Calculated properties

Crystal  Space group  System  Method  Remark  Result
gas-phase dissociative electron attachment e⁻ + ZrCl3(SMe) → ZrCl3 + SMe⁻  -  -  ωB97M-V//ωB97X-D3(BJ)  not checked against measurements  thermochemical threshold E_th(0 K) 1.72 eV
N on O's site in amorphous In-Ga oxide (In:Ga = 1:5)  -  at an O site originally bonded to Ga at 1.84 Å, Ga at 1.90 Å, Ga at 1.98 Å  r²SCAN  a learned potential made the glass; not checked against measurements, and a related check on crystals missed; a single hole may be bound too weakly; one site in one model  (+/0) level's depth below the conduction band minimum 0.85 eV; (+/0) level relative to the valence band maximum 1.24 eV
amorphous Ga-Zn oxide (Ga:Zn = 1:2)  -  O atom (bonded to 1 Ga and 2 Zn; 3.64 Å from the defect) at interstitial H (charge +1; as a hydroxyl; nearest metals Ga at 2.4 Å, Zn at 2.5 Å, Zn at 2.6 Å, Ga at 2.8 Å and Zn at 3.1 Å)  HSE06 on r2SCAN geometries  such values missed their lab check; a learned potential made the glass  ¹⁷O quadrupolar coupling constant C_Q 4.73 MHz
tetragonal Pt₅CdP  P4/mmm, #123  structure optimized with r2SCAN  HSE  -  Fermi velocity averaged over the Fermi surface 7.55 ×10⁵ m/s
Si–H oxidation in SiH(SiH₃)₂–H (Si model cluster) by HO₂⁻(aq)  -  1 further explicit water, etchant at 1 mol/L, multistep oxidation  LC-ωPBE-D3(BJ)/SMD//B3LYP-D4  this method missed its lab check; with so few waters the separated reactants lie too high, so the etchant seems too reactive  overall free-energy barrier ΔG‡ (25 °C, largest climb from the reactants or any earlier minimum) 95.2 kJ mol⁻¹; log10(k_Eyring/s⁻¹) per bond at 25 °C with 1 mol/L etchant -3.9
diamond cubic silicon  -  Zn–Cu complex (Zn(Si)–Cuᵢ), most stable geometry for each charge state  HSE  the spin is unsure  relaxation volume in charge state +1 with the Fermi level at the valence band maximum 9.3 Å³; relaxation volume in charge state +1 with the Fermi level at the conduction band minimum 6.4 Å³; strain derivative of the defect formation energy, dE_f/dε, for biaxial tension in the (001) plane, q = +1, E_F at the VBM -71 meV/%; strain derivative of the defect formation energy for uniaxial stress along [110] (tensile strain positive), charge state +1, E_F at the VBM, minimum over defect orientations -68 meV/%; max. dE_f/dε over orientations (uniaxial stress ∥ [110], tensile ε > 0, q = +1, E_F = E_VBM) 2 meV/%
the gas-phase dissociative ionization e⁻ + MnMe(CO)3 → Mn(CO)3 + CH3⁺ + 2 e⁻  -  -  ωB97M-V//ωB97X-D3(BJ)  not checked against measurements; a ground state's spin is unsure  thermochemical threshold E_th(0 K) 11.86 eV
anion dissociation (CoCl₂(AsH₃)⁻ → CoCl(AsH₃)⁻ + Cl, gas phase)  -  -  ωB97M-V//ωB97X-D3(BJ)  not checked against measurements; a ground state's spin is unsure; spin-contaminated  fragmentation energy at 0 K 5.15 eV